First-principles data

At the r²SCAN level, an In atom (neighbours O at 2.04, 2.17, 2.28, 2.45 and 2.47 Å; nearest metal Zn at 2.80 Å; 2.12 Å from the defect) with the most spin in its sphere at an O vacancy holding one H (charge 0; as H on metal; the missing O was bonded to 1 In and 2 Zn; nearest metals Zn at 1.3 Å, Zn at 2.1 Å, In at 2.1 Å, Ga at 3.1 Å and Zn at 3.7 Å) in amorphous InGaZnO4 of low density (5.53 g/cm³) (remark: not checked against measurements; a learned potential made the glass; it may ionize in a larger cell; this method's Ga and In couplings were 30 to 70% too small in two measured radicals; the isotropic part lacks core polarization; this form is never the stable one in HSE06) shows a Fermi contact term for ¹¹⁵In of 3997 MHz, a ¹¹⁵In A-tensor principal value (smallest by absolute value) of 3934 MHz, a principal value of A(¹¹⁵In) with the second-largest magnitude of 3940 MHz and a ¹¹⁵In hyperfine coupling tensor principal component (largest in magnitude) of 4118 MHz.